r2SCAN gives Sc4GeTe3 [Cmmm] a Drude plasma frequency in the a direction of 3.1 eV, an ω<sub>p</sub> (E ∥ b) of 3.0 eV and a Drude plasma energy ħω_p in the c direction of 3.5 eV.
r2SCAN predicts that Ca<sub>3</sub>Ni<sub>7</sub>B<sub>2</sub> [#166] has a plasma frequency of 2.2 eV, a Fermi velocity v<sub>F</sub> (rms) of 0.34 ×10⁶ m/s, an Allen–Dynes logarithmically averaged phonon energy of 23 meV, a root-mean-square phonon energy ħω_2 weighted by electron–phonon coupling of 35 meV, a product λ⟨ω²⟩ of electron-phonon coupling strength and mean-square phonon energy of 140 meV² and a phonon energy ħω where cumulative λ(ω) reaches λ/2 of 22 meV.
r2SCAN predicts that ErNi4B [P6/mmm] has a plasma frequency of 3.7 eV, a Fermi velocity v<sub>F</sub> (rms) of 0.42 ×10⁶ m/s, a D(E<sub>F</sub>) including both spins of 0.36 per eV per atom, a λ of 0.24, a transport electron-phonon coupling constant of 0.23 and an energy below which phonons contribute 50% of the transport coupling constant λ<sub>tr</sub> of 16 meV.
PBEsol+SOC predicts that NiCuSb2 [P-3m1] has a plasma frequency of 6.2 eV, a Fermi velocity v<sub>F</sub> (rms) of 0.85 ×10⁶ m/s, a D(E<sub>F</sub>) including both spins of 0.37 per eV per atom, a λ of 0.29, a transport electron-phonon coupling constant of 0.30 and an energy below which phonons contribute 50% of the transport coupling constant λ<sub>tr</sub> of 14 meV.
PBEsol+SOC predicts that Rh<sub>3</sub>Pb<sub>2</sub>Se<sub>2</sub> [#166] has a Drude plasma frequency in the a direction of 2.9 eV and a Drude plasma energy ħω_p in the c direction of 2.5 eV.
PBEsol gives L12 Fe<sub>3</sub>Ga [#221] a Drude plasma energy ħω_p in the majority-spin channel of 2.6 eV, a majority-spin density of states at the Fermi level of 0.31 per eV per atom, a majority-spin electron–phonon coupling constant λ of 0.16, a majority-spin transport electron-phonon coupling constant of 0.20, an ω<sub>p</sub> for minority-spin electrons of 2.0 eV and a minority-spin electronic density of states N_↓(E<sub>F</sub>) of 0.18 per eV per atom.
r2SCAN gives Cu3Sn [P63/mmc] a plasma frequency of 7.4 eV, a Fermi velocity v<sub>F</sub> (rms) of 1.08 ×10⁶ m/s, an Allen–Dynes logarithmically averaged phonon energy of 11 meV, a root-mean-square phonon energy ħω_2 weighted by electron–phonon coupling of 14 meV, a product λ⟨ω²⟩ of electron-phonon coupling strength and mean-square phonon energy of 60 meV² and a phonon energy ħω where cumulative λ(ω) reaches λ/2 of 12 meV.
r2SCAN gives Ni2SbTe2 [P63/mmc] a Drude plasma frequency in the a direction of 3.9 eV and a Drude plasma energy ħω_p in the c direction of 2.0 eV.